* Si2CGe in Pmn21: DFT (PBE) density of electronic states g(E) within roughly 0.2 eV on either side of the Fermi level 0.132 states/eV per atom
* Al2 As1 Ga1 P2 in Imm2, (100) surface, 11.7 Å film: SevenNet-l3i5 (machine-learned potential) E_surf 0.77 J/m^2
* GeSiO4 in P-421m, (100) surface, 8.6 Å film: revPBE+D3(BJ) E_vac − E_CBM 5.18 eV
* Hf2 O8 Ti1 Zr1 in P-42m: DFT (PBEsol) (remark: doubtful: the cell and its end members may not have kept one structure) mixing energy relative to Hf3ZrO8 and Ti3ZrO8 in the P-42m structure -30.51 meV atom⁻¹
* rock-salt titanium nitride, lead-on-titanium substitution (Pb_Ti), 1 in 16: MACE-MPA-0 (machine-learned potential) substitution energy 8.33 eV
* gamma-indium monoselenide in R3m: MACE-MPA-0+D3(BJ) (machine-learned potential) E_f -0.50 eV/atom [experiment: formation enthalpy -118 kJ/mol (rhombohedral, 298 K)]
* C2 Ge1 Si2 Sn1 in P3m1, nitrogen-on-carbon substitution (N_C) (next to 4 Si), 1 in 8: LAK density of electronic states g(E) within roughly 0.4 eV on either side of the Fermi level 0.088 states/eV per atom
* ZnSe (zinc selenide), (10-10) slab, about 10 Å thick, with O for the outermost Se: PBE0@PBE computed E_gap 2.64 eV
* Li3Sb (lithium antimonide) in Fm-3m, (110) surface, 9.2 Å film: DFT (PBE) (remark: doubtful: it includes the strain energy of another functional's geometry) E_surf 0.53 J/m^2
* Hg1 Mg2 O4 Zn1 in Pmmm, antimony-on-magnesium substitution (Sb_Mg) (site 1 of 2), under +1% of biaxial strain in the (100) plane, 25% Sb: DFT (r2SCAN) density of electronic states g(E) within roughly 0.4 eV on either side of the Fermi level 0.106 states/eV per atom
* As2 In5 P1 Sb2 in R3m: DFT (PBE) (remark: without LO-TO splitting) highest-frequency Γ mode without LO–TO splitting 286 cm^-1
* In1 N2 Sc1 in I4_1/amd: RPBE computed width of the largest electronic gap close to EF 1.602 eV, computed HOMO-LUMO gap 1.602 eV
* Cd1 Hg3 Te4 in Pmm2, neutral mercury vacancy defect (Vac_Hg) (site 2 of 4), 32-atom cell: DFT (PBEsol) average nearest-neighbor outward relaxation at the defect site -0.278 angstrom, greatest distance moved by any host atom 0.324 angstrom
* TaNbS2Se2 in P3m1, As substituting for S (next to 3 Nb), 12.5% As: optB88-vdW density of electronic states g(E) within roughly 0.4 eV on either side of the Fermi level 0.648 states/eV per atom
* CsI3 (cesium triiodide) in Pnma, (001) surface, 5.0 Å film: DFT (r2SCAN) IP 6.30 eV
* Mg3Se2S in Cmc21, (010) surface, 7.2 Å film: PET-OMat-S (machine-learned potential) E_surf 0.43 J/m^2
* SrSi2 (strontium disilicide) in P-3m1, (11-20) surface, 5.9 Å film: DFT (PBEsol) work function 3.61 eV
* AgGaTe2 (silver gallium telluride) in I-42d, (110) surface, 11.1 Å film: DFT (PBEsol) mean NN distance 2.628 angstrom, slab thickness between the outermost nuclei 10.08 angstrom, minimum atomic pair distance r_min 2.522 angstrom
* Rb2SnO2 in P212121, (100) surface, 8.8 Å film: DFT (PBE) E_vac − E_CBM 0.84 eV
* O11 Ta2 W2 in R-3m: MACE-MPA-0+D3(BJ) (machine-learned potential) elastic stiffness coefficient c11 132.8 GPa, elastic stiffness coefficient c12 72.38 GPa, elastic stiffness coefficient c13 25.60 GPa, elastic stiffness coefficient c33 32.47 GPa, elastic stiffness coefficient c44 0.01 GPa, highest Γ-point phonon frequency of the simulation cell 989.0 cm^-1
* Ca4PSbO in I4mm, neutral Ca vacancy (6-fold site), 35-atom cell: DFT (PBEsol) average nearest-neighbor outward relaxation at the defect site 0.528 angstrom, greatest distance moved by any host atom 0.528 angstrom
* As1 In3 Sb2 in I-4m2, (100) surface, 4.6 Å film: DFT (PBE) E_vac − E_CBM 3.94 eV
* Al1 Ga3 N4 in P3m1, (11-20) surface, 8.0 Å film: DFT (PBEsol) computed E_gap 1.74 eV [experiment: Al0.25Ga0.75N (alloy): optical gap 4.2 eV (film, nanostructure, 10 K, approximate absorption edge, waveguide layer in GaN quantum dot heterostructure, photoluminescence excitation)]
* Ga3 Pt2, (0001) slab, about 10 Å thick, with In for the outermost Ga: DFT (PBE) density of electronic states g(E) within roughly 0.2 eV on either side of the Fermi level 0.443 states/eV per atom